First-principles data

Crystal, Space group, System, Method, Remark, Result
NiPtSi2, P4mm, -, rev-vdW-DF2, -, D(E) averaged from about 0.2 eV below to about 0.2 eV above EF 0.268 states/eV per atom; average Fermi velocity 5.637 10⁵ m/s
GeMoSi, Cmmm, +2.4% uniaxial strain parallel to [001], revPBE, doubtful, D(E) averaged from about 0.2 eV below to about 0.2 eV above EF 0.133 states/eV per atom
AlLa2O6Ru, P4/mmm, -, SevenNet-0 (machine-learned potential), -, V/N 11.9 A^3/atom
Al8CaCo2Mg, Cmmm, (001) plane strained biaxially by +2%, r2SCAN, doubtful: it includes the strain energy of another functional's geometry, strain energy per atom 12.29 meV atom⁻¹